First-principles data

1. FePd5 in Cmmm: r2SCAN width of the hyperbolic range of photon energy 0.00 eV, chroma C* 2, lightness L* 86.8, redness a* 0.00, yellowness b* 2, least plasma energy over polarisations 5.21 eV